Simulation summary

compound, symmetry, case, functional, result
AgCuAl3 (11-20) surface, P3m1, 4.2 Å film, DFT-PBEsol, WF 4.47 eV
rhodium ditelluride (100) surface, Pnnm, 8.1 Å film, DFT-PBEsol, WF 4.64 eV
ZrTa2C3, P-3m1, "neutral Zr vacancy, 24-atom cell", DFT (r2SCAN), average outward displacement of the defect's nearest neighbors 0.060 angstrom; maximum host-atom displacement 0.088 angstrom
MgZnGeO4, Imma, "neutral magnesium-site vacancy (V_Mg), 28-atom cell", DFT-PBEsol, total spin magnetic moment of the cell 2.001 Bohr magnetons; largest on-site spin moment 0.318 Bohr magnetons
KNaSbNbO6, F-43m, -, RPBE, formation enthalpy -1.85 eV per atom
HfZr2TiN4, P4/mmm, "neutral hafnium-on-titanium antisite (Hf_Ti), 32-atom cell, from the pure elements", PET-OMAD-S (machine-learned potential), E_form -0.25 eV
TiSi2O6, C2, -, PET-OMAD-S (machine-learned potential), formation energy referenced to the P3221 phases of SiO2 and TiO2 6.346 meV/atom
Cd2Zn3SeTe4, Cm, "neutral tellurium-site vacancy (V_Te) (site 4 of 4), 30-atom cell, from the pure elements", PET-OMat-S (machine-learned potential), E_form 2.84 eV